Crystal & System & Method & Remark & Result \\
\hline
Sb_B–H_ad complex in free-standing monolayer h-BN & - & r²SCAN+rVV10 & - & q at EF = E_VBM + Eg/2 0.00 e \\
Pt substitutional at the S site of freestanding single-layer 1T-SnS2 & - & r²SCAN+rVV10 & a further charge may be stable & q at EF = E_VBM + Eg/2 0.00 e \\
Ni_ad on free-standing ML 2H-WS2 at 2% tensile biaxial strain & - & r²SCAN+rVV10 & - & q at EF = E_VBM + Eg/2 0.00 e \\
W-site Nb next to a Se-site F in an unsupported 2H-WSe2 monolayer & - & r²SCAN+rVV10 & - & q at EF = E_VBM + Eg/2 0.00 e \\
zirconium ad-atom on a single freestanding sheet of 2H-phase MoTe2 & - & rev-vdW-DF2 & - & q at EF = E_VBM + Eg/2 1 e \\
one Al adatom on the Se-terminated face of free-standing Janus MoSSe monolayer (2H phase) & - & r²SCAN+rVV10 & - & q at EF = E_VBM + Eg/2 1 e \\
Se substituting for S in freestanding pentagonal-structured monolayer PdS2 & - & rev-vdW-DF2 & - & q at EF = E_VBM + Eg/2 0.00 e \\
Os substituting for Pd in freestanding pentagonal-structured monolayer PdSe2 & - & rev-vdW-DF2 & - & q at EF = E_VBM + Eg/2 0.00 e \\
interstitial palladium within the layer of free-standing single-layer 2H-MoSe2 & - & r²SCAN+rVV10 & - & q at EF = E_VBM + Eg/2 0.00 e \\
an adatom of As on free-standing monolayer 2H-MoS2 & - & dielectric-dependent range-separated hybrid r²SCAN & - & q at EF = E_VBM + Eg/2 0.00 e; upper limit of the stable charge-state range 1 e; minimum stable defect charge q_min -1 e \\
interstitial Cl inside the layer in free-standing monolayer ZrNCl (β) & - & r²SCAN+rVV10 & a further charge may be stable; its charges may be different centres & q at EF = E_VBM + Eg/2 1 e \\
Te-I & substitutional C atom (C_Te), Δμi = 0 for all elements, relative to the elemental phases & HSE06 & an unsure finite-size correction; not checked against measurements & lowest-formation-energy charge state at midgap -1 e \\
interstitial Ti atom located within the sheet of suspended monolayer TiS3 & - & r²SCAN+rVV10 & - & q at EF = E_VBM + Eg/2 1 e \\